Within r2SCAN, TiPdGe (10-10) in P-62m (terminated by Pd over Ge) is found to have a work function of 4.41 eV. NiPd5 (001) in P4/mmm (terminated by Pd over Pd and Ni) was studied in r2SCAN, where its work function equals 5.08 eV. Within r²SCAN+rVV10, stannite-type Cu2HgSiTe4 (110) (terminated by Te over 2 Cu) is found to have a work function of 5.18 eV. Within r2SCAN, the (101) surface of Sr2RhO4 in I41/acd (ending in O over SrO and Rh) is found to have a work function of 4.18 eV. The (130) surface of Ta3SiN in Cmcm (ending in Si over Ta) was studied in r2SCAN, where its work function equals 3.99 eV. Within r2SCAN, UFe8Al4 (110) in I4/mmm (terminated by a half-occupied layer of Fe over 2 Al) is found to have a work function of 4.54 eV. Within r2SCAN, TiMoC2 (10-11) in R-3m (terminated by a half-occupied layer of C over Ti) is found to have a work function of 4.16 eV. Within r2SCAN, the (001) surface of TiRh4Zn2Al in P4/mmm (ending in 2 Rh over TiZn) is found to have a work function of 4.17 eV. The (001) surface of La3AgZn2 in P4/mmm (ending in La over Zn, La and Zn) was studied in r2SCAN, where its work function equals 2.88 eV. The (010) surface of TiNb5C5 in C2/m (ending in TiNb5C5 over TiNb5C5) was studied in r2SCAN, where its work function equals 3.73 eV. Within r2SCAN, Sr2Pd3CuSn4 (100) in P-4m2 (terminated by SrPdCuSn2 over SrPd2Sn2) is found to have a work function of 3.91 eV. Within r2SCAN, the (100) surface of FeCu2Al7 in P4/mnc (ending in Cu over 2 Al) is found to have a work function of 4.53 eV.